First-principles data

| formula | space group | system | method | remark | isotropic ¹³⁷Ba hyperfine coupling a [MHz] | axial ¹³⁷Ba hyperfine coupling b (A∥ = a + 2b) [MHz] |
|---|---|---|---|---|---|---|
| monoclinic HfO2 | P21/c | Ba on Hf's site next to a vacancy of O, charge -3, spin 1/2, on the O site with 3 Hf at a mean 2.08 Å, about C1 symmetry, nucleus: Ba with 7 O at 2.39 to 3.08 Å, part of the defect, 3.39 Å from the atom with the most spin | PBEsol on HSE06 geometries | the isotropic part lacks core polarization | 25.3 | 9.06 |